| Crystal | Symmetry | Case | Functional | Result |
|---|---|---|---|---|
| LiMoO2 | C2/m | - | r²SCAN+U | mean atomic volume 10.1 Å3/atom |
| F3N | P2_13 | - | rev-vdW-DF2 | mean atomic volume 15.5 Å3/atom |
| post-perovskite CaO3Pt | - | temperature: 300, mass of: Ca, mass: 87.6 | Boltzmann equation in the hybrid HSE06, with Ca's mass set to 87.6 | relative coherence contribution to the lattice thermal conductivity at 300 K (BTE, HSE06, mass of one element modified) 0.71 %; proportion of heat-carrying phonon scattering due to 4-phonon interactions at 300 K (Peierls-Boltzmann equation, HSE06 hybrid functional, one element assigned a different mass) 6.7 %; median mean free path for heat conduction at 300 K from the phonon Boltzmann equation with HSE06 and a modified mass for one element 38.7 nm; a-axis lattice thermal conductivity at 300 K (BTE, HSE06, atomic mass of one element modified) 43.00 W m⁻¹ K⁻¹; lattice thermal conductivity along the b axis at 300 K from the Boltzmann transport equation in HSE06 with the atomic mass of one element changed 10.66 W m⁻¹ K⁻¹; lattice thermal conductivity along the c axis at 300 K (BTE, HSE06) with the atomic mass of one element altered 20.58 W m⁻¹ K⁻¹ |
| Sb4Te | P2_1/m | - | HSE06 with spin-orbit coupling | bandgap calculated using HSE06 with SOC 0.00 eV; topological bandgap Eg,topo (HSE06) 0.00 eV |